Calculated properties

PET-OMAD-S (machine-learned potential) gives the (101̄1) facet of Sb₃In₂ in P3̄m1 (10.7 Å thin film) a surface formation energy of 0.4 J m-2.